NdRhSi3 in No. 107
functional: r2SCAN
phonon energy below which half of the resistivity at 77 K lies: 15 meV